According to r2SCAN-D4//ωB97X-D3(BJ), the gas-phase ligand exchange PtH2(CH3)Cp + AlH3 → PtH3Cp + AlH2(CH3) (remark: not checked against measurements) has a ΔH_rxn at 298 K of -72.5 kJ/mol. At the ωB97M-V//ωB97X-D3(BJ) level, gas-phase ligand exchange between Al(CH3)2Cl and SiH2I2 to form Al(CH3)ClI and SiH2ICH3 (remark: not checked against measurements) shows a ΔH_rxn at 298 K of -72.4 kJ/mol, a Δ_rG(100 °C, 1 bar) of -76.6 kJ/mol, a Δ_rG(200 °C, 1 bar) of -78.1 kJ/mol, a Δ_rG(300 °C, 1 bar) of -79.6 kJ/mol and a Δ_rG(400 °C, 1 bar) of -81.2 kJ/mol. At the PBE0-D3(BJ)//ωB97X-D3(BJ) level, the gas-phase insertion RhH(CO)4 + SiHCl → Rh(SiH2Cl)(CO)4 (remark: the same calculation in ωB97M-V missed its lab check on transition metals' reaction enthalpies) shows a ΔH_rxn at 298 K of -249.1 kJ/mol. At the CCSD(T)//ωB97X-D3(BJ) level, the gas-phase proton-transfer reaction SiHCl2OH + H2O → SiHCl(OH)2 + HCl shows a ΔH_rxn at 298 K of -17.4 kJ/mol. At the CCSD(T)//ωB97X-D3(BJ) level, gas-phase ligand exchange between PtCl2(CO)2 and Al(C2H5)3 to form Pt(C2H5)Cl(CO)2 and Al(C2H5)2Cl (remark: not checked against measurements) shows a ΔH_rxn at 298 K of -131.8 kJ/mol. According to CCSD(T)//ωB97X-D3(BJ), the gas-phase protolysis HfH2(CH3O)2 + H2 → HfH3(CH3O) + CH3OH (remark: the same calculation in ωB97M-V missed its lab check on transition metals' reaction enthalpies) has a ΔH_rxn at 298 K of 203.5 kJ/mol. According to ωB97M-V//ωB97X-D3(BJ), the abstraction Si(OCH3)4(g) + CH3(g) → Si(OCH2)(OCH3)3(g) + CH4(g) has a ΔH_rxn at 298 K of -34.6 kJ/mol, a Δ_rG(100 °C, 1 bar) of -37.3 kJ/mol, a Δ_rG(200 °C, 1 bar) of -38.2 kJ/mol, a Δ_rG(300 °C, 1 bar) of -39.2 kJ/mol and a Δ_rG(400 °C, 1 bar) of -40.1 kJ/mol. According to PBE0-D3(BJ)//ωB97X-D3(BJ), the gas-phase reaction MoOCl4 + C6H5OH → Mo(OC6H5)(OH)Cl4 (second reactant: a molecular model of a phenolic hydroxyl; surface modeled: an oxidised carbon mask, or a resist) (remark: not checked against measurements) has a ΔH_rxn at 298 K of 12.7 kJ/mol. At the CCSD(T)//ωB97X-D3(BJ) level, gas-phase ligand exchange between WH(O)Cl3 and AlH3 to form WH2(O)Cl2 and AlH2Cl (remark: not checked against measurements) shows a ΔH_rxn at 298 K of -97.1 kJ/mol. At the r2SCAN-D4//ωB97X-D3(BJ) level, the gas-phase ligand exchange Ni(CH2CHCH2)Cp + SiH2I2 → NiCpI + SiH2ICH2CHCH2 (remark: not checked against measurements) shows a ΔH_rxn at 298 K of 11.8 kJ/mol. According to ωB97M-V//ωB97X-D3(BJ), the gas-phase proton-transfer reaction MoClF5 + HCl → MoCl2F4 + HF (remark: this method missed its lab check on transition metals' reaction enthalpies) has a ΔH_rxn at 298 K of 34.2 kJ/mol, a Δ_rG(100 °C, 1 bar) of 33.2 kJ/mol, a Δ_rG(200 °C, 1 bar) of 32.9 kJ/mol, a Δ_rG(300 °C, 1 bar) of 32.6 kJ/mol and a Δ_rG(400 °C, 1 bar) of 32.4 kJ/mol. At the r2SCAN-D4//ωB97X-D3(BJ) level, gas-phase ligand exchange between TaH2(CH3O)3 and AlH3 to form TaH3(CH3O)2 and AlH2(CH3O) (remark: not checked against measurements) shows a ΔH_rxn at 298 K of 16.0 kJ/mol. According to CCSD(T)//ωB97X-D3(BJ), the gas-phase ligand exchange AlH(CH3CH(CH3)O)(CH3) + SiH4 → AlH2(CH3CH(CH3)O) + SiH3CH3 (remark: not checked against measurements) has a ΔH_rxn at 298 K of 6.9 kJ/mol. At the PBE0-D3(BJ)//ωB97X-D3(BJ) level, the gas-phase protolysis Co(tmeda)Cl2 + CH3CH(CH3)OH → Co(CH3CH(CH3)O)(tmeda)Cl + HCl (tmeda: tetramethylethylenediamine) (remark: the same calculation in ωB97M-V missed its lab check on transition metals' reaction enthalpies) shows a ΔH_rxn at 298 K of 92.2 kJ/mol. According to r2SCAN-D4//ωB97X-D3(BJ), the gas-phase ligand exchange via proton transfer InF3 + (CH3)2NNH2 → In(CH3N(CH3)NH)F2 + HF has a ΔH_rxn at 298 K of 3.1 kJ/mol. At the r2SCAN-D4//ωB97X-D3(BJ) level, the gas-phase proton-transfer reaction HfCl4 + CH3SH → Hf(CH3S)Cl3 + HCl (remark: the same calculation in ωB97M-V missed its lab check on transition metals' reaction enthalpies) shows a ΔH_rxn at 298 K of 64.6 kJ/mol. At the ωB97M-V//ωB97X-D3(BJ) level, the gas-phase reaction of MoI4 with N2H4 giving the oxidative-addition product Mo(NH2)2I4 (remark: this method missed its lab check on transition metals' reaction enthalpies) shows a ΔH_rxn at 298 K of -25.2 kJ/mol, a Δ_rG(100 °C, 1 bar) of 36.4 kJ/mol, a Δ_rG(200 °C, 1 bar) of 52.2 kJ/mol, a Δ_rG(300 °C, 1 bar) of 67.5 kJ/mol and a Δ_rG(400 °C, 1 bar) of 82.4 kJ/mol. At the ωB97M-V//ωB97X-D3(BJ) level, the gas-phase ligand exchange Ta((CH3)3CN)(N(CH3)2)3 + SiH2Cl2 → Ta((CH3)3CN)(N(CH3)2)2Cl + SiH2ClN(CH3)2 (remark: not checked against measurements) shows a ΔH_rxn at 298 K of -71.4 kJ/mol, a Δ_rG(100 °C, 1 bar) of -76.5 kJ/mol, a Δ_rG(200 °C, 1 bar) of -77.6 kJ/mol, a Δ_rG(300 °C, 1 bar) of -78.7 kJ/mol and a Δ_rG(400 °C, 1 bar) of -79.7 kJ/mol. According to ωB97M-V//ωB97X-D3(BJ), the reaction IrCl3(g) + SiHCl3(g) → Ir(SiCl3)Cl2(g) + HCl(g) (remark: not checked against measurements; strong spin-orbit coupling is left out) has a ΔH_rxn at 298 K of -89.6 kJ/mol, a Δ_rG(100 °C, 1 bar) of -78.8 kJ/mol, a Δ_rG(200 °C, 1 bar) of -75.3 kJ/mol, a Δ_rG(300 °C, 1 bar) of -71.8 kJ/mol and a Δ_rG(400 °C, 1 bar) of -68.3 kJ/mol. According to ωB97M-V//ωB97X-D3(BJ), the abstraction Ga(C2H5)3(g) + CH3(g) → Ga(CH3CH)(C2H5)2(g) + CH4(g) has a ΔH_rxn at 298 K of -47.7 kJ/mol, a Δ_rG(100 °C, 1 bar) of -48.3 kJ/mol, a Δ_rG(200 °C, 1 bar) of -48.4 kJ/mol, a Δ_rG(300 °C, 1 bar) of -48.3 kJ/mol and a Δ_rG(400 °C, 1 bar) of -48.2 kJ/mol. At the PBE0-D3(BJ)//ωB97X-D3(BJ) level, the gas-phase protolysis Ti(CH3CH(CH3)O)4 + HI → Ti(CH3CH(CH3)O)3I + CH3CH(CH3)OH (remark: the same calculation in ωB97M-V missed its lab check on transition metals' reaction enthalpies) shows a ΔH_rxn at 298 K of -28.0 kJ/mol. At the PW6B95-D3(BJ)//ωB97X-D3(BJ) level, gas-phase ligand exchange between HfH3F and BH3 to form HfH4 and BH2F (remark: not checked against measurements) shows a ΔH_rxn at 298 K of 100.1 kJ/mol. According to ωB97M-V//ωB97X-D3(BJ), the gas-phase proton-transfer reaction SiBr4 + H2O2 → SiBr3OOH + HBr has a ΔH_rxn at 298 K of -13.2 kJ/mol, a Δ_rG(100 °C, 1 bar) of -15.2 kJ/mol, a Δ_rG(200 °C, 1 bar) of -16.0 kJ/mol, a Δ_rG(300 °C, 1 bar) of -16.9 kJ/mol and a Δ_rG(400 °C, 1 bar) of -18.0 kJ/mol. At the PBE0-D3(BJ)//ωB97X-D3(BJ) level, the gas-phase protolysis MoH2(EtCp)2 + CH3OH → MoH2(CH3O)(EtCp) + EtCpH (EtCpH: 1-ethylcyclopentadiene) (remark: the same calculation in ωB97M-V missed its lab check on transition metals' reaction enthalpies) shows a ΔH_rxn at 298 K of 149.3 kJ/mol.